| Formula | Space group | Functional | Result |
|---|---|---|---|
| K$_{4}$BrCl$_{3}$ | Cmmm, No. 65 | r2SCAN+rVV10 | conduction-band density-of-states effective mass 0.43 m_0; conduction-band effective DOS at room temperature 7e+18 cm^-3; energy distance from the lowest conduction band to the next 1.06 eV; hole effective mass 3.7 m_0; m$_{dh}$* 5.1 m_0; valence band effective density of states N$_{v}$ at room temperature 2.9e+20 cm^-3 |
| Tl$_{3}$Cd$_{2}$NiF$_{9}$ | P-3m1, No. 164 | r2SCAN+U | conduction-band density-of-states effective mass 1.3 m_0; conduction-band effective DOS at room temperature 3.6e+19 cm^-3; energy separation to the next conduction band of the same spin 0.44 eV; hole effective mass 2.9 m_0; m$_{dh}$* 5.5 m_0; valence band effective density of states N$_{v}$ at room temperature 3.3e+20 cm^-3 |